DFT results

MS2 gives Y3Zn7Ga4 [C2/m, No. 12] a crystallographic density D_x of 6.84 g/cm^3 and an electronic density of states at the Fermi level N(E_F) of 0.28 per eV per atom.
r2SCAN predicts that Mn3Al4 [Immm, No. 71] has an incompressibility of 73 GPa.
HSE06 gives Mn2Ge3O8 [C2/m, No. 12] a net magnetization of 0.00 μ_B/atom.
r2SCAN predicts that Ruddlesden–Popper Ba3Zr2O7 has an elongation of the equilibrium morphology of 1, a flatness of the equilibrium crystal habit of 1.63, a surface area fraction of the dominant form on the equilibrium crystal shape of 44 %, an average surface energy of the equilibrium crystal shape of 0.87 J m⁻², a 5 nm particle formation energy of -3.351 eV/atom and a sphericity Ψ of the equilibrium particle shape of 0.86.
r2SCAN gives Ga10Ge2O19 [Cmc2_1, No. 36] a calculated band-gap energy of 2.51 eV.
r2SCAN predicts that ScAu2Al [Fm-3m, No. 225] has a shear elastic modulus of 23 GPa and a Young's modulus of 66 GPa.
r2SCAN+rVV10 gives the (1 3 0) surface of HgXe7I8F56 [C2/m, No. 12] a surface formation energy of 0.17 J m⁻².
r2SCAN+rVV10 predicts that PtSb15Si16Te48 [P1, No. 1] has a shear elastic modulus of 14 GPa and a Young's modulus of 35 GPa.
r2SCAN predicts that 211 MAX phase Zr2AlC has a calculated band-gap energy of 0.00 eV.
r2SCAN gives Cd2OS [I-42d, No. 122] a net magnetization of 0.00 μ_B/atom.
r2SCAN, against HSE06's band edges gives Te-site Mn (Mn_Te) in TeSeO4 [Ima2, No. 46] a donor level below the CBM of 4.11 eV and an acceptor charge transition level referenced to the VBM of 1.49 eV.
r2SCAN+rVV10 gives the (0 0 1) surface of AgAlP2S6 [C2, No. 5] an IP of 6.03 eV.